Simulation summary

formula & symmetry & theory & heat of formation [eV per atom] \\
\hline
Rb3Ca2PaO6 & C2/m & r2SCAN meta-GGA & -2.84 \\
BiAlO₄ & No. 65 & r2SCAN meta-GGA & -1.84 \\
Ba2Sr6PdPt & Fm-3m & r2SCAN meta-GGA & -0.35 \\
Li₃IrH₄ & No. 63 & r2SCAN meta-GGA & -0.48 \\
NiRh₂Pt₅ & No. 69 & r2SCAN meta-GGA & -0.05 \\
MoFe₄Ni₁₅ & No. 123 & r2SCAN meta-GGA & -0.09 \\
TlEu₂Br₆ & No. 162 & r2SCAN+rVV10 & -1.86 \\
Tb₃CuSnS₇ & No. 173 & r2SCAN meta-GGA & -1.68 \\
C₁₃H₁₀BrN₃O₃ & No. 2 & r2SCAN+rVV10 & -0.19 \\
Mg₃PtAg & No. 63 & r2SCAN meta-GGA & -0.48 \\
Hf₆FeSe₂ & No. 189 & r2SCAN meta-GGA & -0.57 \\
Li₄CuP₆O₁₈ & No. 1 & r2SCAN+U & -2.37 \\
Pd8GeAs2 & C2/m & r2SCAN meta-GGA & -0.40 \\
La₂Fe₄Co₁₃ & No. 160 & r2SCAN meta-GGA & -0.01 \\
MgIn₁₂Ga₇ & No. 148 & r2SCAN meta-GGA & 0.02 \\
V₅O₁₂ & No. 1 & r2SCAN+U & -2.26 \\